Calculated properties

| crystal | symmetry | functional | remark | result |
|---|---|---|---|---|
| hexagonal Ca$_3$SeC$_3$ | P$\bar{6}$m2, #187 | PET-MAD-S 1.6+D3(BJ) (machine-learned potential) | without LO-TO splitting | highest phonon wavenumber at q = 0 (without LO–TO splitting) 1757 cm⁻¹ |
| orthorhombic Mg$_2$LaZn$_2$ | Fmmm, #69 | optB86b-vdW | - | density of states within about 0.4 eV of the Fermi energy 0.791 states/eV per atom |